r²SCAN predicts that Zr2(PO4)2(SO4) (Cc) has an electron density of states mass of 9.3 m_e, an effective density of conduction states at 300 K of 7.2e+20 per cm³, a distance to the next conduction band of 0.00 eV, a hole mass of 6.1 m_e, a hole density of states mass of 8.1 m_e and an effective density of valence states at 300 K of 5.8e+20 per cm³.
r²SCAN+rVV10 predicts that (NH4)2Zn(H2P2O7)2·2H2O (P-1) has an electron density of states mass of 0.50 m_e, an effective density of conduction states at 300 K of 9e+18 per cm³, a distance to the next conduction band of 2.23 eV, a hole mass of 17 m_e, a hole density of states mass of 12 m_e and an effective density of valence states at 300 K of 1e+21 per cm³.
r²SCAN+rVV10 predicts that triclinic C15H13ClNO2PSe (P-1, no. 2) has an electron density of states mass of 6.9 m_e, an effective density of conduction states at 300 K of 4.6e+20 per cm³, a distance to the next conduction band of 0.16 eV, a hole mass of 7.0 m_e, a hole density of states mass of 5.5 m_e and an effective density of valence states at 300 K of 3.3e+20 per cm³.
r²SCAN gives trigonal Rb3NaHg2H8 (P-3m1, no. 164) an electron density of states mass of 0.88 m_e, an effective density of conduction states at 300 K of 2.1e+19 per cm³, a distance to the next conduction band of 0.62 eV, a hole mass of 1.8 m_e, a hole density of states mass of 4.8 m_e and an effective density of valence states at 300 K of 2.6e+20 per cm³.
r²SCAN+rVV10 gives monoclinic Tl3Ce2ScS6 (C2/m, no. 12) an electron density of states mass of 2.9 m_e, an effective density of conduction states at 300 K of 1.2e+20 per cm³, a distance to the next conduction band of its spin of 0.00 eV, a distance to the conduction bottom of the other spin of 0.17 eV, a hole mass of 47 m_e and a hole density of states mass of 13 m_e.
r²SCAN gives orthorhombic CaCuScTe2S (Cmcm, no. 63) an electron density of states mass of 0.59 m_e, an effective density of conduction states at 300 K of 1.1e+19 per cm³, a distance to the next conduction band of 0.33 eV, a hole mass of 0.42 m_e, a hole density of states mass of 0.66 m_e and an effective density of valence states at 300 K of 1.3e+19 per cm³.
r²SCAN gives triclinic HgGa2SeS3 (P1, no. 1) an electron density of states mass of 0.20 m_e, an effective density of conduction states at 300 K of 2.3e+18 per cm³, a distance to the next conduction band of 1.84 eV, a hole mass of 0.95 m_e, a hole density of states mass of 1.5 m_e and an effective density of valence states at 300 K of 4.7e+19 per cm³.
r²SCAN predicts that monoclinic GaF2 (C2/c, no. 15) has an electron density of states mass of 0.58 m_e, an effective density of conduction states at 300 K of 1.1e+19 per cm³, a distance to the next conduction band of 1.25 eV, a hole mass of 1.8 m_e, a hole density of states mass of 2.5 m_e and an effective density of valence states at 300 K of 1e+20 per cm³.
r²SCAN gives orthorhombic Sr2Pa(SH)S4 (Cmc21, no. 36) an electron density of states mass of 18 m_e, an effective density of conduction states at 300 K of 1.9e+21 per cm³, a distance to the next conduction band of 0.00 eV, a hole mass of 2.9 m_e, a hole density of states mass of 3.0 m_e and an effective density of valence states at 300 K of 1.3e+20 per cm³.
r²SCAN+U+rVV10 gives NaLiFe2Cl8 (I-4m2) an electron density of states mass of 18 m_e, an effective density of conduction states at 300 K of 1.9e+21 per cm³, a distance to the next conduction band of its spin of 0.00 eV, a distance to the conduction bottom of the other spin of 0.09 eV, a hole mass of 5.4 m_e and a hole density of states mass of 11 m_e.
r²SCAN+rVV10 predicts that orthorhombic TlCdBrCl2 (Cmcm, no. 63) has an electron density of states mass of 1.0 m_e, an effective density of conduction states at 300 K of 2.7e+19 per cm³, a distance to the next conduction band of 1.11 eV, a hole mass of 2.0 m_e, a hole density of states mass of 3.0 m_e and an effective density of valence states at 300 K of 1.3e+20 per cm³.
r²SCAN+rVV10 predicts that orthorhombic La3InSe6 (Cmc21, no. 36) has an electron density of states mass of 2.0 m_e, an effective density of conduction states at 300 K of 7.3e+19 per cm³, a distance to the next conduction band of 0.00 eV, a hole mass of 0.97 m_e, a hole density of states mass of 2.1 m_e and an effective density of valence states at 300 K of 7.4e+19 per cm³.
r²SCAN+U+rVV10 gives MnSn2F6 (P-3m1) an electron density of states mass of 0.65 m_e, an effective density of conduction states at 300 K of 1.3e+19 per cm³, a distance to the next conduction band of its spin of 1.34 eV, a distance to the conduction bottom of the other spin of 0.18 eV, a hole mass of 2.6 m_e and a hole density of states mass of 3.9 m_e.
r²SCAN gives monoclinic PtSO4 (C2/c, no. 15) an electron density of states mass of 3.9 m_e, an effective density of conduction states at 300 K of 1.9e+20 per cm³, a distance to the next conduction band of 0.11 eV, a hole mass of 3.6 m_e, a hole density of states mass of 4.1 m_e and an effective density of valence states at 300 K of 2.1e+20 per cm³.
r²SCAN+rVV10 predicts that monoclinic Sr2SiSe2S2 (P21/m, no. 11) has an electron density of states mass of 1.3 m_e, an effective density of conduction states at 300 K of 3.8e+19 per cm³, a distance to the next conduction band of 0.18 eV, a hole mass of 0.63 m_e, a hole density of states mass of 2.6 m_e and an effective density of valence states at 300 K of 1.1e+20 per cm³.
r²SCAN+rVV10 predicts that monoclinic TlAgPu2Cl8 (P2/m, no. 10) has an electron density of states mass of 19 m_e, an effective density of conduction states at 300 K of 2.1e+21 per cm³, a distance to the next conduction band of its spin of 0.16 eV, a hole density of states mass of 33 m_e, an effective density of valence states at 300 K of 4.7e+21 per cm³ and a distance to the next valence band of its spin of 0.09 eV.